Calculated properties

TiSn2S6 (space group P-31m) by PBEsol+DMFT => largest lasting moment of a d shell in the paramagnet 0.004 μB, largest instantaneous moment of a d shell 1.383 μB
RbPbRhF6 (space group F-43m), at 4 GPa by PBEsol+DMFT => largest lasting moment of a d shell in the paramagnet 0.000 μB, largest instantaneous moment of a d shell 0.820 μB
SrVF6 (space group Fm-3m) by PBEsol+DMFT => largest lasting moment of a d shell in the paramagnet 0.975 μB, largest instantaneous moment of a d shell 1.372 μB
Cs2Li2RhO4 (space group Immm), +1% biaxial strain in the (001) plane by PBEsol+DMFT => largest lasting moment of a d shell in the paramagnet 0.762 μB, largest instantaneous moment of a d shell 1.413 μB
Ta3NbO6 (space group P-1) by PBEsol+DMFT => largest lasting moment of a d shell in the paramagnet 0.000 μB, largest instantaneous moment of a d shell 1.553 μB
RuIn2 (space group Fddd) by PBEsol+DMFT => largest lasting moment of a d shell in the paramagnet 0.000 μB, largest instantaneous moment of a d shell 1.470 μB, mass enhancement of the quasiparticles 1.175
Ni2Se3 (space group R-3), -0.5% biaxial strain in the (0001) plane by PBEsol+DMFT => largest lasting moment of a d shell in the paramagnet 0.142 μB, largest instantaneous moment of a d shell 1.088 μB, mass enhancement of the quasiparticles 1.241
Heusler NbCo2Al (space group Fm-3m), -1.5% uniaxial strain along [001] by PBEsol+DMFT => largest lasting moment of a d shell in the paramagnet 0.538 μB, largest instantaneous moment of a d shell 1.705 μB, mass enhancement of the quasiparticles 1.974
HfPtNi4 (space group F-43m) by PBEsol+DMFT => largest lasting moment of a d shell in the paramagnet 0.142 μB, largest instantaneous moment of a d shell 1.024 μB, mass enhancement of the quasiparticles 1.531
Ti4Ru2Fe4Ir2Zn3Ga (space group Fmm2) by PBEsol+DMFT => largest lasting moment of a d shell in the paramagnet 1.286 μB, largest instantaneous moment of a d shell 2.078 μB, mass enhancement of the quasiparticles 1.939
WMoSi3C5 (space group R3m) by PBEsol+DMFT => largest lasting moment of a d shell in the paramagnet 0.137 μB, largest instantaneous moment of a d shell 1.738 μB, mass enhancement of the quasiparticles 1.053
ZrTiMoO6 (space group Cm), on the lattice of HfZrMoO6 by PBEsol+DMFT => largest lasting moment of a d shell in the paramagnet 1.756 μB, largest instantaneous moment of a d shell 2.182 μB
SrMnAs (space group P4/nmm), at 4.5 GPa by PBEsol+DMFT => largest lasting moment of a d shell in the paramagnet 2.326 μB, largest instantaneous moment of a d shell 2.830 μB
CuZnS2O8 (space group C2/m), +1.5% biaxial strain in the (001) plane by PBEsol+DMFT => largest lasting moment of a d shell in the paramagnet 0.964 μB, largest instantaneous moment of a d shell 0.987 μB
PbMn2F6 (space group P-31m) by PBEsol+DMFT => largest lasting moment of a d shell in the paramagnet 4.914 μB, largest instantaneous moment of a d shell 4.923 μB
FeRhNi2 (space group P4/mmm) by PBEsol+DMFT => largest lasting moment of a d shell in the paramagnet 2.572 μB, largest instantaneous moment of a d shell 2.805 μB
Ni5Co2SiGe3 (space group P3m1), +5.4% shear strain between [1-100] and [11-20] by PBEsol+DMFT => largest lasting moment of a d shell in the paramagnet 0.251 μB, largest instantaneous moment of a d shell 1.424 μB, mass enhancement of the quasiparticles 1.404
Pt2CoAl2 (space group I4/mmm), on the lattice of Ru2CoAl2 by PBEsol+DMFT => largest lasting moment of a d shell in the paramagnet 1.584 μB, largest instantaneous moment of a d shell 1.841 μB, mass enhancement of the quasiparticles 5.751
TaNbV2Se6 (space group R3) by PBEsol+DMFT => largest lasting moment of a d shell in the paramagnet 2.100 μB, largest instantaneous moment of a d shell 2.569 μB
Ca2MgRhO6 (space group R-3) by PBEsol+DMFT => largest lasting moment of a d shell in the paramagnet 1.504 μB, largest instantaneous moment of a d shell 2.053 μB
IrCo2RuSi4 (space group Pmmm), at 5 GPa by PBEsol+DMFT => largest lasting moment of a d shell in the paramagnet 0.133 μB, largest instantaneous moment of a d shell 1.380 μB, mass enhancement of the quasiparticles 1.184
HfNi7 (space group P-6m2), +1.2% shear strain between [1-100] and [0001] by PBEsol+DMFT => largest lasting moment of a d shell in the paramagnet 0.276 μB, largest instantaneous moment of a d shell 1.048 μB, mass enhancement of the quasiparticles 1.788
Mn3Co4Pb (space group P4/mmm) by PBEsol+DMFT => largest lasting moment of a d shell in the paramagnet 3.546 μB, largest instantaneous moment of a d shell 3.699 μB
Li2RuO3 (space group C2/m), C2 order with 50% unlike pairs by PBEsol+DMFT => largest lasting moment of a d shell in the paramagnet 0.801 μB, largest instantaneous moment of a d shell 1.723 μB, mass enhancement of the quasiparticles 1.833
SrNi2Ga2 (space group Fddd) by PBEsol+DMFT => largest lasting moment of a d shell in the paramagnet 0.055 μB, largest instantaneous moment of a d shell 0.966 μB, mass enhancement of the quasiparticles 1.168
KRuO3 (space group P2_1/c), -0.5% biaxial strain in the (001) plane by PBEsol+DMFT => largest lasting moment of a d shell in the paramagnet 0.689 μB, largest instantaneous moment of a d shell 1.567 μB
ZrCo2Ge3 (space group I4/mmm) by PBEsol+DMFT => largest lasting moment of a d shell in the paramagnet 0.150 μB, largest instantaneous moment of a d shell 1.411 μB, mass enhancement of the quasiparticles 1.230
RhSBr (space group P3m1) by PBEsol+DMFT => largest lasting moment of a d shell in the paramagnet 0.016 μB, largest instantaneous moment of a d shell 1.197 μB
Mn3AlTe6 (space group Pm), at 1.5 GPa by PBEsol+DMFT => largest lasting moment of a d shell in the paramagnet 3.545 μB, largest instantaneous moment of a d shell 3.698 μB
BaFeSbO6 (space group P312) by PBEsol+DMFT => largest lasting moment of a d shell in the paramagnet 2.925 μB, largest instantaneous moment of a d shell 3.180 μB
Cr2Ti3O8 (space group C2/m) by PBEsol+DMFT => largest lasting moment of a d shell in the paramagnet 2.784 μB, largest instantaneous moment of a d shell 2.971 μB
Pt3PdTe8 (space group R-3m) by PBEsol+DMFT => largest lasting moment of a d shell in the paramagnet 0.035 μB, largest instantaneous moment of a d shell 0.826 μB, mass enhancement of the quasiparticles 1.007